Task: estimate the r²SCAN result for NiIr3 in C2/m.
Answer: nearest neighbours (Ir–Ir) 2.64 Å and nearest neighbours (Ni–Ir) 2.65 Å

Task: estimate the r2SCAN+rVV10 result for C11H12N4S2 in P-1.
Answer: nearest neighbours (H–N) 1.03 Å, nearest neighbours (C–H) 1.08 Å, nearest neighbours (C–N) 1.29 Å, nearest neighbours (N–N) 1.36 Å, nearest neighbours (C–C) 1.38 Å and nearest neighbours (C–S) 1.69 Å

Task: estimate the r²SCAN result for Sr2PdPtSn4 in Amm2.
Answer: nearest neighbours (Pt–Sn) 2.77 Å, nearest neighbours (Pd–Sn) 2.78 Å, nearest neighbours (Sr–Pd) 3.25 Å and nearest neighbours (Sr–Pt) 3.25 Å

Task: estimate the r²SCAN result for La2Mg3Ni2In in Cm.
Answer: nearest neighbours (La–Ni) 2.58 Å, nearest neighbours (Mg–Ni) 2.72 Å and nearest neighbours (Ni–In) 2.73 Å

Task: estimate the r2SCAN+rVV10 result for Y8Si3Te3Se in R-3m.
Answer: nearest neighbours (Y–Si) 2.84 Å, nearest neighbours (Y–Se) 2.96 Å and nearest neighbours (Y–Te) 3.10 Å

Task: estimate the r²SCAN result for TmCu4Ag in F-43m.
Answer: nearest neighbours (Cu–Cu) 2.47 Å, nearest neighbours (Cu–Ag) 2.91 Å and nearest neighbours (Tm–Cu) 2.92 Å

Q: What does r²SCAN give for ScV2Ni9 in P4/mmm?
A: The nearest neighbours (V–Ni) is 2.44 Å, the nearest neighbours (Ni–Ni) is 2.48 Å and the nearest neighbours (Sc–Ni) is 2.52 Å.

Q: What does r²SCAN give for HfTa5C6 in C2/m?
A: The nearest neighbours (Ta–C) is 2.22 Å and the nearest neighbours (Hf–C) is 2.26 Å.

Task: estimate the r²SCAN result for LiLuCu2As2 in P-3m1.
Answer: nearest neighbours (Cu–As) 2.41 Å, nearest neighbours (Li–Cu) 2.61 Å and nearest neighbours (Lu–As) 2.89 Å

Q: What does r²SCAN give for YMg2S3 in P-3m1?
A: The nearest neighbours (Mg–S) is 2.60 Å and the nearest neighbours (Y–S) is 2.77 Å.

Task: estimate the r²SCAN result for AuZn5 in Cm.
Answer: nearest neighbours (Zn–Zn) 2.63 Å and nearest neighbours (Au–Zn) 2.67 Å

Q: What does r²SCAN give for AcAlPuO6 in P312?
A: The nearest neighbours (Al–O) is 1.93 Å, the nearest neighbours (Pu–O) is 2.06 Å and the nearest neighbours (Ac–O) is 2.54 Å.

Q: What does r²SCAN give for adolfpateraite (KUO2(SO4)(OH)·H2O)?
A: The nearest neighbours (H–O) is 0.97 Å, the nearest neighbours (S–O) is 1.47 Å, the nearest neighbours (U–O) is 1.78 Å and the nearest neighbours (K–O) is 2.69 Å.

Q: What does r²SCAN give for KRhSnO4 in Imma?
A: The nearest neighbours (Rh–O) is 2.09 Å, the nearest neighbours (Sn–O) is 2.09 Å and the nearest neighbours (K–O) is 2.37 Å.

Task: estimate the r²SCAN result for La2Pt3InGe4 in P-4m2.
Answer: nearest neighbours (Pt–Ge) 2.47 Å, nearest neighbours (In–Ge) 2.70 Å and nearest neighbours (La–Ge) 3.31 Å

Task: estimate the r²SCAN result for Ti4MoCo5 in P4/mmm.
Answer: nearest neighbours (Ti–Co) 2.58 Å and nearest neighbours (Mo–Co) 2.60 Å

Q: What does r2SCAN+U give for GdNiO3 in R-3c?
A: The nearest neighbours (Ni–O) is 1.94 Å and the nearest neighbours (Gd–O) is 2.27 Å.

Task: estimate the r²SCAN result for Na10O3Br4 in I4/mmm.
Answer: nearest neighbours (Na–O) 2.25 Å and nearest neighbours (Na–Br) 2.92 Å

Task: estimate the r²SCAN result for K2B4O5(OH)4·H2O in P-1.
Answer: nearest neighbours (H–O) 0.97 Å, nearest neighbours (B–O) 1.36 Å and nearest neighbours (K–O) 2.74 Å

Task: estimate the r²SCAN result for HfZr2 in Pnma.
Answer: nearest neighbours (Hf–Zr) 3.16 Å and nearest neighbours (Zr–Zr) 3.17 Å

Q: What does r²SCAN give for ThCo2GeC in Cmcm?
A: The nearest neighbours (Co–C) is 1.79 Å, the nearest neighbours (Co–Ge) is 2.46 Å and the nearest neighbours (Th–C) is 2.68 Å.

Task: estimate the r2SCAN+rVV10 result for Tl3Ba2UTe6 in C2/m.
Answer: nearest neighbours (U–Te) 3.00 Å, nearest neighbours (Tl–Te) 3.36 Å and nearest neighbours (Ba–Te) 3.44 Å

Task: estimate the r²SCAN result for SrAu2Ge2 in I4/mmm.
Answer: nearest neighbours (Ge–Ge) 2.51 Å, nearest neighbours (Au–Ge) 2.64 Å and nearest neighbours (Sr–Au) 3.45 Å

Task: estimate the r²SCAN result for MnRhPdSn in I-4m2.
Answer: nearest neighbours (Mn–Pd) 2.74 Å, nearest neighbours (Mn–Rh) 2.74 Å and nearest neighbours (Rh–Sn) 2.74 Å

Task: estimate the r²SCAN result for Ba2Pd4ZnIn3 in P-4m2.
Answer: nearest neighbours (Pd–In) 2.69 Å, nearest neighbours (Pd–Zn) 2.69 Å and nearest neighbours (Ba–Pd) 3.50 Å

Q: What does r²SCAN give for BaCuIO6 in P312?
A: The nearest neighbours (I–O) is 1.89 Å, the nearest neighbours (Cu–O) is 1.99 Å and the nearest neighbours (Ba–O) is 2.68 Å.

Q: What does r²SCAN give for NiV4S8 in P63/mmc?
A: The nearest neighbours (V–S) is 2.34 Å and the nearest neighbours (Ni–S) is 2.38 Å.

Q: What does r²SCAN give for Na2PaPuS4 in P2/m?
A: The nearest neighbours (Pa–S) is 2.76 Å, the nearest neighbours (Pu–S) is 2.83 Å and the nearest neighbours (Na–S) is 2.89 Å.

Task: estimate the r2SCAN+U result for Li4Mn3V(PO4)4 in Pm.
Answer: nearest neighbours (P–O) 1.52 Å, nearest neighbours (Li–O) 2.09 Å, nearest neighbours (Mn–O) 2.13 Å and nearest neighbours (V–O) 2.14 Å

Task: estimate the r²SCAN result for Mn4Co5Zn in P4/mmm.
Answer: nearest neighbours (Mn–Co) 2.44 Å and nearest neighbours (Co–Zn) 2.48 Å

Task: estimate the r²SCAN result for SrSi6 in Cmcm.
Answer: nearest neighbours (Si–Si) 2.38 Å and nearest neighbours (Sr–Si) 3.16 Å

Task: estimate the r2SCAN+rVV10 result for GaSnI2Cl in Cmcm.
Answer: nearest neighbours (Sn–Cl) 2.87 Å, nearest neighbours (Ga–Cl) 2.98 Å and nearest neighbours (Sn–I) 3.15 Å